Simulation summary

r²SCAN-D4//ωB97X-D3(BJ) run on gas-phase electron-impact dissociative ionization BiH + e⁻ → Bi⁺ + H + 2e⁻ (remark: not checked against measurements; an atom's spin-orbit lowering may be too small) finished: minimum energy thermochemically required for the reaction at 0 K = 9.70 eV
r²SCAN-D4//ωB97X-D3(BJ) run on gas-phase dissociative electron attachment e⁻ + Mo(OMe) → Mo⁻ + OCH3 (remark: not checked against measurements) finished: minimum energy thermochemically required for the reaction at 0 K = 2.60 eV
CCSD(T)//ωB97X-D3(BJ) run on dissociative electron capture by gaseous ZnBrI to give ZnI⁻ and atomic bromine (remark: not checked against measurements) finished: minimum energy thermochemically required for the reaction at 0 K = 1.54 eV
B2GP-PLYP-D3(BJ)//ωB97X-D3(BJ) run on gas-phase ion-pair formation e⁻ + Mo(MeCp)(CO)2 → Mo(MeCp)(CO)⁻ + CO⁺ + e⁻ (remark: not checked against measurements; a ground state's spin is unsure; spin-contaminated; an electronic state is unsure) finished: minimum energy thermochemically required for the reaction at 0 K = 15.59 eV